First-principles data

At the r2SCAN+rVV10 level, orthorhombic K5OBrCl2 (Immm, No. 71) shows a nearest neighbours (K–O) of 2.49 Å, a nearest neighbours (K–Cl) of 3.11 Å and a nearest neighbours (K–Br) of 3.61 Å.
According to r²SCAN, Ca2Zn7Al (P-4m2) has a nearest neighbours (Zn–Zn) of 2.46 Å, a nearest neighbours (Zn–Al) of 2.56 Å and a nearest neighbours (Ca–Zn) of 3.19 Å.